CsTlSnCl6 (P312, trigonal) by r2SCAN+rVV10 => valence-band separation E_v1 − E_v2 0.52 eV
LiMgMoCl6 (P-31c) by r2SCAN+U => theoretical E_g^dir 3.76 eV
NH3SO3 (Pbca, orthorhombic) by r2SCAN+rVV10 shifted to the HSE06 gap => long-wavelength refractive index 1.60, clamped-ion dielectric permittivity ε(∞) 2.57, RI at 589 nm 1.61, long-wavelength birefringence 0.000, refractive-index anisotropy at 589 nm 0.001, Abbe coefficient 81; vs lab value: refractive index 1.553 (298 K)
SrCoSeO6 (C2, monoclinic) by r2SCAN+U => hole effective mass at 16° from the a* axis 2.3 mₑ, hole effective mass at 16 degrees from the crystallographic c direction 4.7 mₑ, b-axis hole effective mass 5.4 mₑ
PdAu2 (I4/mmm) by DFT-r2SCAN => mean interband ε″ (800–2500 nm) 18
Y2Zn5Ga3 (Ibam, orthorhombic) by DFT-r2SCAN => theoretical energy band gap 0.00 eV
K2SnTe3O12 (R-3m, rhombohedral) by DFT-HSE06 => theoretical E_g^dir 3.08 eV, bandgap calculated with spin–orbit coupling (SOC) 2.88 eV, theoretical spin-orbit-corrected direct band-gap energy 3.09 eV
Co4NiRhIr2 (P4/mmm, tetragonal) by DFT-r2SCAN => ε_1 at 633 nm -12, ε_2 at 633 nm 27
CaPdVO5 (P-1, triclinic) by DFT-r2SCAN => energy above hull (E_hull) 82 meV atom⁻¹, cohesive energy 5.28 eV per atom, mass density 4.53 g cm⁻³
Ba2Co(OH)6 (P21/c, monoclinic) by r2SCAN+U => total magnetic moment per atom 0.00 μ_B/atom
La3BeInS7 (P63, hexagonal) by DFT-r2SCAN => average Bader volume per La atom 21.3 Å3, average Bader volume per Be atom 2.1 Å3, average Bader volume per In atom 14.0 Å3, average Bader volume per S atom 28.6 Å3
GaF3 (Pm-3m, cubic) by DFT-HSE06 => theoretical E_g^dir 7.83 eV, bandgap calculated with spin–orbit coupling (SOC) 7.09 eV; vs lab value: GaF3 (R-3c): band gap 9.8 eV; GaF3 (rhombohedral, R-3c): band gap 9.6 eV
ScZrFe2Si2C (Cm, monoclinic) by DFT-r2SCAN => average Bader volume per Sc atom 10.5 Å3, average Bader volume per Zr atom 13.6 Å3, average Bader volume per Fe atom 12.7 Å3, average Bader volume per Si atom 17.0 Å3, average Bader volume per C atom 12.0 Å3
CsRb2BiBr6 (P21/c, monoclinic) by r2SCAN+rVV10 => mean Bader charge on cesium atoms 0.84 e, mean Bader charge on rubidium atoms 0.86 e, mean Bader charge on bismuth atoms 1.55 e, mean Bader charge on bromine atoms -0.68 e
CaMg4Ge2 (P42/mnm, tetragonal) by DFT-r2SCAN => ΔE_f -0.36 eV per atom
YBe3As3 (R-3, rhombohedral) by DFT-r2SCAN => electron density-of-states effective mass 1.8 mₑ, effective density of states in the conduction band at 300 K 5.9e+19 per cm³, energy distance from the lowest conduction band to the next 0.40 eV, effective mass of a hole (m*_h) 0.29 mₑ, m*_DOS,h 0.51 mₑ, valence-band effective DOS at 300 K 9.1e+18 per cm³
As4Te3 (R-3m, rhombohedral) by r2SCAN+rVV10 => minimum As–As interatomic distance 2.61 angstrom, shortest As–Te bond length 2.81 angstrom
Cs4Pa3UO12 (Im-3m) by DFT-r2SCAN => average Bader volume per Cs atom 27.9 Å3, average Bader volume per Pa atom 15.8 Å3, average Bader volume per U atom 15.6 Å3, average Bader volume per O atom 14.2 Å3
Ni2RhSb (I-4m2, tetragonal) by DFT-r2SCAN => hyperbolic bandwidth 0.00 eV, mean interband ε″ (800–2500 nm) 36
CsAmS4 (P4/nbm, tetragonal) by r2SCAN+rVV10 => spontaneous magnetization 0.45 T, spin polarization at the Fermi level 100 %
NbRe (Pm-3m, cubic) by DFT-r2SCAN => imaginary part of the dielectric constant due to interband transitions at 0.5 eV 17, imaginary part of the dielectric constant due to interband transitions at 0.75 eV 17, imaginary part of the dielectric constant due to interband transitions at 1 eV 21, imaginary part of the dielectric constant due to interband transitions at 1.25 eV 52, imaginary part of the dielectric constant due to interband transitions at 1.5 eV 67, imaginary part of the dielectric constant due to interband transitions at 2 eV 28
LiYbW2O8 (P2/c, monoclinic) by DFT-r2SCAN => total magnetic moment per atom 0.00 μ_B/atom
Rb2KCdF5 (Immm) by r2SCAN shifted to the HSE06 gap => direct absorption onset at α = 1 μm⁻¹ 7.00 eV, theoretical absorption onset relative to the band gap 0.98 eV, direct absorption onset at α = 10 μm⁻¹ 7.66 eV, direct contribution to the absorption coefficient at 589 nm 0.00 per μm, ideal PCE at 0.5 μm absorber thickness (direct transitions only) 0.0 %
Ho5Au2Sb (I4/mcm) by DFT-r2SCAN => reflectance at 450 nm 41 %, reflectance at 550 nm 46 %, reflectance at 633 nm 53 %, reflectance at 650 nm 54 %